| formula | space group | system | functional | result |
|---|---|---|---|---|
| TiIn | P4/mmm | on the lattice of TiAl | DFT-PBEsol | mean nearest-neighbour (NN) spacing 2.797 Å; average In-site bond length (12 nearest neighbors) 2.815 Å |
| Sn4ZnS5 | I4/mmm | on the lattice of Sn4ZnSe5 | DFT-r2SCAN | mean nearest-neighbour (NN) spacing 2.455 Å; average distance from the S site to its first coordination shell 2.912 Å |
| PbZrSe3 | P63/mmc | on the lattice of BaZrSe3 | DFT-r2SCAN | mean nearest-neighbour (NN) spacing 2.873 Å; average Pb-site bond length (12 nearest neighbors) 3.700 Å |
| SnCdO2 | P4/nmm | on the lattice of SnZnO2 | rev-vdW-DF2 | mean nearest-neighbour (NN) spacing 2.173 Å; average Cd-site bond length (4 nearest neighbors) 2.131 Å |
| LiY3Pd2Zn2 | R-3m | on the lattice of LiY3Pd2Cd2 | DFT-PBE | mean nearest-neighbour (NN) spacing 2.848 Å; average Zn-site bond length (7 nearest neighbors) 2.819 Å |
| Hf2ZrVO8 | Cmmm | -3.6% biaxial strain in the (001) plane, other dimensions held | DFT-r2SCAN | mean nearest-neighbour (NN) spacing 1.945 Å; shortest Zr–X distance (X in the first shell) 1.997 Å; longest center-to-vertex distance in the Zr coordination polyhedron 2.083 Å |
| CuAu-ordered copper indium disulfide | P-4m2 | +2% uniaxial strain along [100], other dimensions held | DFT-PBEsol | mean nearest-neighbour (NN) spacing 2.351 Å; shortest Cu–X distance (X in the first shell) 2.299 Å; longest center-to-vertex distance in the Cu coordination polyhedron 2.309 Å |
| TaMo3S8 | P-6m2 | +4.5% uniaxial strain along [0001], other dimensions held | r²SCAN+D3(BJ) | mean nearest-neighbour (NN) spacing 2.420 Å; shortest S–X distance (X in the first shell) 2.412 Å; longest center-to-vertex distance in the S coordination polyhedron 2.442 Å |
| Ti3Pd3Ga2B | Amm2 | on the lattice of Ti3Ni3Ga2B | DFT-PBEsol | mean nearest-neighbour (NN) spacing 2.372 Å; average distance from the Pd site to its first coordination shell 2.497 Å |
| SnGeBi2Te5 | R3m | +4.5% shear strain between [1-100] and [0001] | rev-vdW-DF2 | mean nearest-neighbour (NN) spacing 3.022 Å; shortest Te–X distance (X in the first shell) 2.859 Å; longest center-to-vertex distance in the Te coordination polyhedron 3.411 Å |
| beta-disilver telluride | P2_1/c | +1.5% biaxial strain in the (001) plane, other dimensions held | DFT-r2SCAN | mean nearest-neighbour (NN) spacing 2.878 Å; shortest Te–X distance (X in the first shell) 2.865 Å; longest center-to-vertex distance in the Te coordination polyhedron 3.252 Å |
| VF2 | P42/mnm | +1% biaxial strain in the (001) plane, other dimensions held | DFT-PBEsol | mean nearest-neighbour (NN) spacing 2.073 Å; shortest V–X distance (X in the first shell) 2.073 Å; longest center-to-vertex distance in the V coordination polyhedron 2.085 Å |
| FeCo2NiB2 | Fmm2 | -3% biaxial strain in the (100) plane, other dimensions held | DFT-PBEsol | mean nearest-neighbour (NN) spacing 2.063 Å; shortest B–X distance (X in the first shell) 2.055 Å; longest center-to-vertex distance in the B coordination polyhedron 2.080 Å |
| InAlGa2N3P | Pm | -3% biaxial strain in the (001) plane, other dimensions held | DFT-r2SCAN | mean nearest-neighbour (NN) spacing 1.978 Å; shortest In–X distance (X in the first shell) 2.083 Å; longest center-to-vertex distance in the In coordination polyhedron 2.357 Å |
| CoFe2 | Fmmm | -3% biaxial strain in the (001) plane, other dimensions held | DFT-PBE | mean nearest-neighbour (NN) spacing 2.395 Å; shortest Fe–X distance (X in the first shell) 2.395 Å; longest center-to-vertex distance in the Fe coordination polyhedron 2.453 Å |
| Tl2TiF6 | P-3m1 | on the lattice of Cs2TiF6 | DFT-r2SCAN | mean nearest-neighbour (NN) spacing 2.166 Å; average Tl-site bond length (12 nearest neighbors) 3.168 Å |